Computed values

* PbRe2O6 (R-3m): DFT-r2SCAN magnetic moment 0.00 μ_B/atom
* Ba₃Cu₂F₁₂ (Pnnm): DFT-r2SCAN magnetic moment 0.00 μ_B/atom
* BaAgPuTe₃ (Cmcm): r2SCAN+rVV10 magnetic moment 0.83 μ_B/atom
* PdIrO₄ (P2/m): DFT-r2SCAN magnetic moment 0.00 μ_B/atom
* Mn₃O₂F₄ (P2₁/c): r2SCAN+U magnetic moment 1.44 μ_B/atom
* LaAg₂CuF₈ (P1̄): DFT-r2SCAN magnetic moment 0.00 μ_B/atom
* Zr₅CoSn₃ (P6₃/mcm): DFT-r2SCAN magnetic moment 0.09 μ_B/atom
* PuO₃ (Pm3̄m): r2SCAN+U magnetic moment 0.00 μ_B/atom
* AlCrMoO6 (P42nm): r2SCAN+U magnetic moment 0.00 μ_B/atom
* Cs₂NpSe₄ (I4/mmm): r2SCAN+rVV10 magnetic moment 0.14 μ_B/atom
* Rb3Sr2CeO6 (C2/m): DFT-r2SCAN magnetic moment 0.08 μ_B/atom
* Zr₂Cu₃Al (P6₃/mmc): DFT-r2SCAN magnetic moment 0.39 μ_B/atom